At the r2SCAN+rVV10 level, Rb3As (space group P63/mmc) shows a m*_DOS (electrons) of 0.14 m_0, an electron effective density of states (Nc) at 300 K of 1.3e+18 per cm³, an energy separation to the next conduction band of 2.23 eV, an effective hole mass of 2.5 m_0, a DOS effective mass m*_DOS (holes) of 5.1 m_0 and an effective valence band density of states (300 K) of 2.9e+20 per cm³.
At the r2SCAN+U+rVV10 level, KMgCoCl5 (space group C2/c) shows a m*_DOS (electrons) of 24 m_0, an electron effective density of states (Nc) at 300 K of 2.9e+21 per cm³, an energy separation to the next conduction band of the same spin of 0.00 eV, an effective hole mass of 17 m_0, a DOS effective mass m*_DOS (holes) of 13 m_0 and an effective valence band density of states (300 K) of 1.2e+21 per cm³.
According to r2SCAN, K2OsO4 (space group C2/m) has a m*_DOS (electrons) of 15 m_0, an electron effective density of states (Nc) at 300 K of 1.4e+21 per cm³, an energy separation to the next conduction band of the same spin of 0.03 eV, an effective hole mass of 22 m_0, a DOS effective mass m*_DOS (holes) of 13 m_0 and an effective valence band density of states (300 K) of 1.2e+21 per cm³.
According to r2SCAN+rVV10, Ba5In2Sb6 (space group Pbam) has a m*_DOS (electrons) of 0.71 m_0, an electron effective density of states (Nc) at 300 K of 1.5e+19 per cm³, an energy separation to the next conduction band of 0.00 eV, an effective hole mass of 0.42 m_0, a DOS effective mass m*_DOS (holes) of 0.99 m_0 and an effective valence band density of states (300 K) of 2.5e+19 per cm³.
According to r2SCAN+rVV10, C12H16S2 (space group Pc) has a m*_DOS (electrons) of 7.2 m_0, an electron effective density of states (Nc) at 300 K of 4.9e+20 per cm³, an energy separation to the next conduction band of 0.00 eV, an effective hole mass of 7.3 m_0, a DOS effective mass m*_DOS (holes) of 5.7 m_0 and an effective valence band density of states (300 K) of 3.4e+20 per cm³.
At the r2SCAN+U level, Eu3FeO6 (space group Cmc21) shows a m*_DOS (electrons) of 19 m_0, an electron effective density of states (Nc) at 300 K of 2.2e+21 per cm³, an energy separation to the next conduction band of the same spin of 0.00 eV, an exchange splitting between the conduction band minima of the two spin channels of 3.67 eV, an effective hole mass of 3.4 m_0 and a DOS effective mass m*_DOS (holes) of 2.4 m_0.
At the r2SCAN+U level, FrUI6 (space group C2) shows a m*_DOS (electrons) of 11 m_0, an electron effective density of states (Nc) at 300 K of 8.7e+20 per cm³, an energy separation to the next conduction band of the same spin of 0.01 eV, an effective hole mass of 1.8 m_0, a DOS effective mass m*_DOS (holes) of 1.8 m_0 and an effective valence band density of states (300 K) of 6.3e+19 per cm³.
According to r2SCAN+rVV10, Rb2RuBrCl5 (space group I4mm) has a m*_DOS (electrons) of 8.8 m_0, an electron effective density of states (Nc) at 300 K of 6.6e+20 per cm³, an energy separation to the next conduction band of the same spin of 0.01 eV, an effective hole mass of 4.6 m_0, a DOS effective mass m*_DOS (holes) of 3.8 m_0 and an effective valence band density of states (300 K) of 1.8e+20 per cm³.
According to r2SCAN+rVV10, Cs3LaHo2Se6 (space group C2/m) has a m*_DOS (electrons) of 1.2 m_0, an electron effective density of states (Nc) at 300 K of 3.3e+19 per cm³, an energy separation to the next conduction band of 0.46 eV, an effective hole mass of 0.91 m_0, a DOS effective mass m*_DOS (holes) of 1.7 m_0 and an effective valence band density of states (300 K) of 5.3e+19 per cm³.
According to r2SCAN+U, Fe11Ga13O32 (space group P-1) has a m*_DOS (electrons) of 4.5 m_0, an electron effective density of states (Nc) at 300 K of 2.4e+20 per cm³, an energy separation to the next conduction band of the same spin of 0.08 eV, an exchange splitting between the conduction band minima of the two spin channels of 0.01 eV, an effective hole mass of 12 m_0 and a DOS effective mass m*_DOS (holes) of 4.9 m_0.
According to r2SCAN+rVV10, Cu2MnSnTe4 (space group I-42m) has a m*_DOS (electrons) of 0.20 m_0, an electron effective density of states (Nc) at 300 K of 2.2e+18 per cm³, an energy separation to the next conduction band of the same spin of 0.90 eV, an effective hole mass of 0.66 m_0, a DOS effective mass m*_DOS (holes) of 1.0 m_0 and an effective valence band density of states (300 K) of 2.6e+19 per cm³.
At the r2SCAN level, KPdZrF7 (space group Pnna) shows a m*_DOS (electrons) of 14 m_0, an electron effective density of states (Nc) at 300 K of 1.3e+21 per cm³, an energy separation to the next conduction band of the same spin of 0.00 eV, an effective hole mass of 16 m_0, a DOS effective mass m*_DOS (holes) of 13 m_0 and an effective valence band density of states (300 K) of 1.2e+21 per cm³.
At the r2SCAN level, Li2(OH)At (space group Pnma) shows a m*_DOS (electrons) of 0.34 m_0, an electron effective density of states (Nc) at 300 K of 5e+18 per cm³, an energy separation to the next conduction band of 1.15 eV, an effective hole mass of 2.6 m_0, a DOS effective mass m*_DOS (holes) of 8.1 m_0 and an effective valence band density of states (300 K) of 5.8e+20 per cm³.
According to r2SCAN, CuPO3 (space group C2/m) has a m*_DOS (electrons) of 0.80 m_0, an electron effective density of states (Nc) at 300 K of 1.8e+19 per cm³, an energy separation to the next conduction band of 2.78 eV, an effective hole mass of 7.8 m_0, a DOS effective mass m*_DOS (holes) of 16 m_0 and an effective valence band density of states (300 K) of 1.7e+21 per cm³.
At the r2SCAN+rVV10 level, Rb2Ce2S5 (space group Cmce) shows a m*_DOS (electrons) of 13 m_0, an electron effective density of states (Nc) at 300 K of 1.1e+21 per cm³, an energy separation to the next conduction band of 0.00 eV, an effective hole mass of 1.7 m_0, a DOS effective mass m*_DOS (holes) of 5.3 m_0 and an effective valence band density of states (300 K) of 3e+20 per cm³.
According to r2SCAN+rVV10, UOIBr2 (space group C2/m) has a m*_DOS (electrons) of 19 m_0, an electron effective density of states (Nc) at 300 K of 2.2e+21 per cm³, an energy separation to the next conduction band of the same spin of 0.10 eV, an effective hole mass of 1.4 m_0, a DOS effective mass m*_DOS (holes) of 5.0 m_0 and an effective valence band density of states (300 K) of 2.8e+20 per cm³.
According to r2SCAN+rVV10, LaPtCl (space group R-3m) has a m*_DOS (electrons) of 10 m_0, an electron effective density of states (Nc) at 300 K of 8.5e+20 per cm³, an energy separation to the next conduction band of 0.12 eV, an effective hole mass of 2.3 m_0, a DOS effective mass m*_DOS (holes) of 8.3 m_0 and an effective valence band density of states (300 K) of 6e+20 per cm³.
According to r2SCAN, CaGeP2 (space group I-42d) has a m*_DOS (electrons) of 1.4 m_0, an electron effective density of states (Nc) at 300 K of 4e+19 per cm³, an energy separation to the next conduction band of 0.14 eV, an effective hole mass of 0.43 m_0, a DOS effective mass m*_DOS (holes) of 0.47 m_0 and an effective valence band density of states (300 K) of 8.1e+18 per cm³.
At the r2SCAN+rVV10 level, NaAgPuI6 (space group P312) shows a m*_DOS (electrons) of 7.5 m_0, an electron effective density of states (Nc) at 300 K of 5.2e+20 per cm³, an energy separation to the next conduction band of the same spin of 0.16 eV, an effective hole mass of 1.7 m_0, a DOS effective mass m*_DOS (holes) of 3.3 m_0 and an effective valence band density of states (300 K) of 1.5e+20 per cm³.
According to r2SCAN+rVV10, C18H28Cl4N4O10S2Zn (space group P-1) has a m*_DOS (electrons) of 16 m_0, an electron effective density of states (Nc) at 300 K of 1.6e+21 per cm³, an energy separation to the next conduction band of 0.33 eV, an effective hole mass of 5.1 m_0, a DOS effective mass m*_DOS (holes) of 6.7 m_0 and an effective valence band density of states (300 K) of 4.4e+20 per cm³.
According to r2SCAN+rVV10, RbLi2TeCl (space group I4mm) has a m*_DOS (electrons) of 0.44 m_0, an electron effective density of states (Nc) at 300 K of 7.4e+18 per cm³, an energy separation to the next conduction band of 1.55 eV, an effective hole mass of 1.1 m_0, a DOS effective mass m*_DOS (holes) of 6.6 m_0 and an effective valence band density of states (300 K) of 4.2e+20 per cm³.
According to r2SCAN+rVV10, LiAlBr4 (space group I-4) has a m*_DOS (electrons) of 0.41 m_0, an electron effective density of states (Nc) at 300 K of 6.5e+18 per cm³, an energy separation to the next conduction band of 0.81 eV, an effective hole mass of 4.0 m_0, a DOS effective mass m*_DOS (holes) of 6.4 m_0 and an effective valence band density of states (300 K) of 4e+20 per cm³.
At the r2SCAN level, La3EuHf4O14 (space group R-3m) shows a m*_DOS (electrons) of 6.6 m_0, an electron effective density of states (Nc) at 300 K of 4.2e+20 per cm³, an energy separation to the next conduction band of the same spin of 3.88 eV, an exchange splitting between the conduction band minima of the two spin channels of 3.77 eV, an effective hole mass of 5.1 m_0 and a DOS effective mass m*_DOS (holes) of 5.9 m_0.
According to r2SCAN+U+rVV10, CsTlMnCl4 (space group P21/m) has a m*_DOS (electrons) of 2.0 m_0, an electron effective density of states (Nc) at 300 K of 6.9e+19 per cm³, an energy separation to the next conduction band of the same spin of 0.23 eV, an effective hole mass of 2.2 m_0, a DOS effective mass m*_DOS (holes) of 5.0 m_0 and an effective valence band density of states (300 K) of 2.8e+20 per cm³.
At the r2SCAN level, Li14P2O3N6 (space group P-3) shows a m*_DOS (electrons) of 0.66 m_0, an electron effective density of states (Nc) at 300 K of 1.3e+19 per cm³, an energy separation to the next conduction band of 0.54 eV, an effective hole mass of 3.2 m_0, a DOS effective mass m*_DOS (holes) of 11 m_0 and an effective valence band density of states (300 K) of 9.8e+20 per cm³.
At the r2SCAN level, KNaBeF4 (space group P21/m) shows a m*_DOS (electrons) of 0.58 m_0, an electron effective density of states (Nc) at 300 K of 1.1e+19 per cm³, an energy separation to the next conduction band of 2.86 eV, an effective hole mass of 5.7 m_0, a DOS effective mass m*_DOS (holes) of 10 m_0 and an effective valence band density of states (300 K) of 8.2e+20 per cm³.
According to r2SCAN+U, CrTa2O5N (space group C2/m) has a m*_DOS (electrons) of 1.7 m_0, an electron effective density of states (Nc) at 300 K of 5.5e+19 per cm³, an energy separation to the next conduction band of the same spin of 0.15 eV, an effective hole mass of 8.0 m_0, a DOS effective mass m*_DOS (holes) of 6.0 m_0 and an effective valence band density of states (300 K) of 3.7e+20 per cm³.
According to r2SCAN+U, MgZn6Mn12O24 (space group P1) has a m*_DOS (electrons) of 2.5 m_0, an electron effective density of states (Nc) at 300 K of 9.9e+19 per cm³, an energy separation to the next conduction band of the same spin of 0.24 eV, an exchange splitting between the conduction band minima of the two spin channels of 0.13 eV, an effective hole mass of 3.0 m_0 and a DOS effective mass m*_DOS (holes) of 3.5 m_0.
At the r2SCAN+U level, FrTlNiF6 (space group Imma) shows a m*_DOS (electrons) of 0.76 m_0, an electron effective density of states (Nc) at 300 K of 1.7e+19 per cm³, an energy separation to the next conduction band of the same spin of 1.52 eV, an effective hole mass of 5.6 m_0, a DOS effective mass m*_DOS (holes) of 13 m_0 and an effective valence band density of states (300 K) of 1.2e+21 per cm³.
At the r2SCAN+rVV10 level, UBr4Cl (space group P-1) shows a m*_DOS (electrons) of 21 m_0, an electron effective density of states (Nc) at 300 K of 2.4e+21 per cm³, an energy separation to the next conduction band of the same spin of 0.00 eV, a DOS effective mass m*_DOS (holes) of 26 m_0, an effective valence band density of states (300 K) of 3.4e+21 per cm³ and a separation of the two highest valence bands in the VBM spin channel of 0.00 eV.
At the r2SCAN+rVV10 level, Ba2SeF2 (space group Fddd) shows a m*_DOS (electrons) of 0.87 m_0, an electron effective density of states (Nc) at 300 K of 2e+19 per cm³, an energy separation to the next conduction band of 0.45 eV, an effective hole mass of 1.2 m_0, a DOS effective mass m*_DOS (holes) of 2.7 m_0 and an effective valence band density of states (300 K) of 1.1e+20 per cm³.
At the r2SCAN+rVV10 level, La3MnGaSe7 (space group P63) shows a m*_DOS (electrons) of 6.5 m_0, an electron effective density of states (Nc) at 300 K of 4.2e+20 per cm³, an energy separation to the next conduction band of the same spin of 0.00 eV, an effective hole mass of 2.2 m_0, a DOS effective mass m*_DOS (holes) of 4.2 m_0 and an effective valence band density of states (300 K) of 2.2e+20 per cm³.